Calculated properties

Compound	Symmetry	Method	Result
cubic NbMo3	Fm-3m	PBEsol, quasi-harmonic to first order	mean linear thermal expansion at 300 K by PBEsol 5.1 10⁻⁶/K; mean linear thermal expansion from 300 to 1000 K by PBEsol 5.4 10⁻⁶/K; mean Grüneisen parameter at 300 K by PBEsol 1.57
tetragonal SrPd2Si2	I4/mmm	PBEsol, quasi-harmonic to first order	mean linear thermal expansion at 300 K by PBEsol 13.3 10⁻⁶/K; mean linear thermal expansion from 300 to 1000 K by PBEsol 14.0 10⁻⁶/K; mean Grüneisen parameter at 300 K by PBEsol 1.87
Th5SiBi3	P63/mcm	PBEsol, quasi-harmonic to first order	mean linear thermal expansion at 300 K by PBEsol 9.5 10⁻⁶/K; mean linear thermal expansion from 300 to 1000 K by PBEsol 9.7 10⁻⁶/K; mean Grüneisen parameter at 300 K by PBEsol 1.68; thermal pressure coefficient at 300 K by PBEsol 2.42 MPa/K
hexagonal Zr3Nb2Si3B	P6_3/mcm	PBEsol, quasi-harmonic to first order	mean linear thermal expansion at 300 K by PBEsol 6.2 10⁻⁶/K; mean linear thermal expansion from 300 to 1000 K by PBEsol 6.9 10⁻⁶/K; mean Grüneisen parameter at 300 K by PBEsol 1.44; thermal pressure coefficient at 300 K by PBEsol 3.25 MPa/K